Calculated properties

r²SCAN gives an O atom (bonded to 1 In, 1 Ga and 2 Zn; 3.83 Å from the defect) at interstitial H (charge +1; as a hydroxyl; nearest metals Zn at 2.3 Å, Ga at 2.4 Å, Ga at 2.7 Å, Zn at 2.9 Å and Zn at 3.1 Å) in amorphous 1:1:2 indium-gallium-zinc oxide (remark: not checked against measurements; a learned potential made the glass; includes a lasting rearrangement of the glass; without the cell's charged background, about 0.2 eV higher per unit of positive charge; with the core hole its sign may differ) a ΔE$_B$(O 1s, initial state) with respect to the pristine-film O average of -0.59 eV and an initial-state oxygen 1s core-electron binding energy minus that of the same atom without the defect of -0.07 eV.

PBE0-D3(BJ)/SMD//B3LYP-D4 gives the aqueous Ge(SiH$_3$)F$_2$-SiH$_3$ + HF$_2$⁻ reaction (Ge–Si cleavage, SiGe cluster model) (3 additional explicit water molecules, 1 M etchant, associative mechanism) (remark: this method missed its lab check; the change with temperature is unreliable; B3LYP-D4 and ωB97M-V disagree, so the saddle may be misplaced; ωB97M-V's barriers for Ge and SiGe are far above those from measured etch rates) a log10 of the per-bond transition state theory rate in s⁻¹ at 80 °C in 1 M etchant of -10.4.

r²SCAN gives ZrO$_2$:Be (Pca2₁, 3.12% cation-site substitution, 1.56% of O sites vacant for charge balance) (biaxially strained (+2%) (111) film, one Zr$_{31}$BeO$_{63}$ special quasi-random supercell, monodomain state, direction 1 the long axis and direction 3 the polar axis, with P measured from fluorite) (remark: not checked against measurements; the polar phase is strongly distorted) an elastic stiffness constant C$_{44}$ of 70 GPa, an elastic stiffness constant C$_{55}$ of 37 GPa and an elastic stiffness constant C$_{66}$ of 75 GPa.

r²SCAN+rVV10 gives single Rh atom on S-deficient freestanding monolayer 1T-HfS$_2$, one S atom removed from the top surface (initial adsorption site, atom arriving from below) (remark: the spin state depends on the k-mesh) a Hirshfeld spin moment of Rh of 0.00 Bohr magnetons and a net magnetic moment (spin) of 1 Bohr magnetons.

PBEsol + non-self-consistent spin-orbit coupling on rescaled r²SCAN geometries gives a free-standing 1.11 nm thick (100) film of IrSi [Pnma] (12 atomic layers, both faces Si-terminated and cut 1.00 Å above the next Ir layer, 300 K, current along [010]) (remark: not checked against measurements) a ballistic Landauer conductance per width of 8.01 G₀/nm, an area-normalized ballistic conductance of 0.561 ×10¹⁵ S/m², a ballistic conductance per unit area normalised by its bulk value of 0.826 and a relative conductivity σ/σ$_{bulk}$ (constant-τ approximation, same τ for both) of 0.469.

HSE06 on r²SCAN geometries predicts that a Ga atom (bonded to 4 O at 1.82 to 1.88 Å) in a-InGaZnO$_4$ at a low density of 5.53 g/cm³ (pristine, quenched model 3) (remark: such values missed their lab check; a learned potential made the glass) has a ⁷¹Ga C_Q of -11.6 MHz.

optB88-vdW//rev-vdW-DF2 gives the reaction SiH2SiH2* → 2 SiH2* on Ni-terminated δ-Ni2Si(100) (axes b < a < c) (remark: not checked against measurements) a ΔE$_{rxn}$ (species adsorbed separately) of 0.18 eV.

transition-state theory on ωB97M-V//r²SCAN+rVV10 predicts that H2 adsorbed on methyl-terminated amorphous SiO$_2$ (model SiOCH, 2.8 Si-CH$_3$ nm⁻² and 1.4 OH nm⁻²) with MoO$_2$Br$_2$ chemisorbed via O-H* + MoO$_2$Br$_2$ → O-MoO$_2$Br* + HBr (10 Pa gas pressure, 1.45 nm² cell) (remark: not checked against measurements; one patch of a glass that a learned potential made; the slab may have a lower form) has a log10 of the equilibrium fractional coverage by the intact molecule at 250 °C, ignoring reactions of -7.3.

rev-vdW-DF2 predicts that SiH2CH2CHCH2 adsorbed on Si-terminated PtSi(011) (axes b < a < c) has a shortest adsorbate-to-substrate C–Si bond distance of 1.95 Å, a shortest adsorbate-to-substrate Si–Pt bond distance of 2.45 Å, a longest intra-adsorbate C-C bond length of 1.57 Å, a d_C–Si of the adsorbed species of 1.92 Å and a longest Si–H bond in the adsorbed species of 1.51 Å.

PBEsol predicts that HfO$_2$:(La,Nb) in the polar Pca2₁ phase, on 6.25% and 6.25% of cation sites respectively (0 GPa, one Hf$_{28}$La$_2$Nb$_2$O$_{64}$ quasirandom supercell, lowest of the unconstrained ferroelectric switching paths found, 32 formula units) (remark: not checked against measurements) has a transition-state energy for polarization switching, relative to the initial polar state of 40.4 meV per formula unit.

PBEsol ΔSCF on r²SCAN+rVV10 geometries predicts that a Si atom (in C3H9Si; bonded to 3 C, and to O of the surface) of reacted SiMe3(OMe) (split into C3H9Si (on O) and CH3O (on Hf)) on hydroxylated monoclinic HfO2(-111), with 2.3 terminal OH and 2.3 bridging OH per nm² (coverage 0.76 per nm²) (remark: its lab check passed, but had no case like this; other products may be lower) has a binding energy E$_b$ of the silicon 2p3/2 level with respect to the vacuum level of the surface without adsorbates (calibrated to one measured line) of 106.13 eV.

r²SCAN+rVV10 predicts that wurtzite AlN:Zr with 6.25% cation-site substitution and 2.08% of cation sites vacant for charge compensation ((0001) thin film under -3% biaxial strain, one quasirandom Al$_{44}$Zr$_3$N$_{48}$ supercell) (remark: this method missed its lab check) has an ε$_∞$ perpendicular to c of 4.41 and an ε$_∞$,∥ of 4.68.